formula	space group	case	functional	result
Ta<sub>2</sub>NbTiSi<sub>4</sub>	Pmm2	-	PET-OMAD-S (machine-learned potential)	lowest optical phonon at the zone centre (negative if imaginary) 59.39 cm⁻¹
ordered Ge<sub>0.125</sub>Si<sub>0.875</sub>C	P3m1	uniaxially strained by -0.75% along [0001]	DFT-r2SCAN	hole mass (harmonic mean over directions) 0.603 m_e